RbZnInAs₂ (Pnma) / HSE06+D3 / calculated band-gap energy 0.8 eV
CuPtF₄ (P1̄) / r2SCAN+U / calculated band-gap energy 0.0 eV